We ran r2SCAN, of the electrons alone, at long wavelengths on pyrite-type CdSe2 (Pa-3) and found that its optical index n is 2.980 and its optical anisotropy Δn is 0.000.
We ran r2SCAN, of the electrons alone, at long wavelengths on Sr2Hf3O8 (C2/m) and found that its optical index n is 1.880 and its optical anisotropy Δn is 0.168.
We ran HSE06, of the electrons alone, at long wavelengths on CeGeO4 (I41/amd) and found that its optical index n is 2.102 and its optical anisotropy Δn is 0.021.
We ran r2SCAN, of the electrons alone, at long wavelengths on SrZn2O3 (Immm) and found that its optical index n is 2.036 and its optical anisotropy Δn is 0.041.
When MnZr(BO3)2 (R-3) is calculated with HSE06, on the structure from r2SCAN+U, of the electrons alone, at long wavelengths, the optical index n is 1.866 and the optical anisotropy Δn is 0.103.
When MgHfN2 (I41/amd) is calculated with HSEsol, of the electrons alone, at long wavelengths, the optical index n is 2.645 and the optical anisotropy Δn is 0.073.
We ran r2SCAN, of the electrons alone, at long wavelengths on NaCaAlF6 (P321) and found that its optical index n is 1.383 and its optical anisotropy Δn is 0.001.
We ran r2SCAN, of the electrons alone, at long wavelengths on thortveitite-type Sc2Ge2O7 and found that its optical index n is 1.891 and its optical anisotropy Δn is 0.052. Measurements on Sc2Ge2O7 (C2/m) find a refractive index of 1.847.
When Bi14MoO24 (P1) is calculated with r2SCAN, of the electrons alone, at long wavelengths, the optical index n is 2.277 and the optical anisotropy Δn is 0.022.
We ran r2SCAN, of the electrons alone, at long wavelengths on SrMg2O3 (Immm) and found that its optical index n is 1.809 and its optical anisotropy Δn is 0.038.
We ran HSE06, of the electrons alone, at long wavelengths on MgMoN2 (P63/mmc) and found that its optical index n is 3.264 and its optical anisotropy Δn is 1.169.
We ran r2SCAN, of the electrons alone, at long wavelengths on Ca3MgO4 (Cmmm) and found that its optical index n is 1.865 and its optical anisotropy Δn is 0.003.
When Sr2Zr7O16 (R-3) is calculated with r2SCAN0, of the electrons alone, at long wavelengths, the optical index n is 2.003 and the optical anisotropy Δn is 0.033.
We ran r2SCAN, of the electrons alone, at long wavelengths on BaHgO2 (R-3m) and found that its optical index n is 1.851 and its optical anisotropy Δn is 0.271.
We ran r2SCAN, of the electrons alone, at long wavelengths on BiNbO4 (P-1) and found that its optical index n is 2.400 and its optical anisotropy Δn is 0.118.
We ran HSE06, of the electrons alone, at long wavelengths on LuBi3O6 (R-3) and found that its optical index n is 2.161 and its optical anisotropy Δn is 0.073.